Simulation summary

[LDA] HfMoN2 in P-3m1, +1% biaxial strain in the (0001) plane: lattice parameter a = 2.937 Å, unit-cell edge length c = 5.700 Å, volumetric mass density = 11.79 g/cm^3, average nearest-neighbor distance = 2.203 Å, shortest bond length from Hf to its first coordination sphere = 2.239 Å, longest Hf–neighbour distance in the first coordination sphere = 2.239 Å
[PBEsol] CdHgTe2 (cadmium mercury telluride) in No. 115: lattice parameter a = 4.614 Å, unit-cell edge length c = 6.498 Å, volumetric mass density = 6.821 g/cm^3, average nearest-neighbor distance = 2.819 Å
[PBE+U] Cs2In2Fe2O7 (cesium indium iron oxide) in No. 162: lattice parameter a = 5.580 Å, unit-cell edge length c = 7.442 Å
[PBE] TiWO5 (titanium tungsten oxide) in No. 26: lattice parameter a = 3.493 Å, unit-cell parameter b = 5.572 Å, unit-cell edge length c = 11.92 Å, volumetric mass density = 4.461 g/cm^3, average nearest-neighbor distance = 1.818 Å, shortest bond length from W to its first coordination sphere = 1.751 Å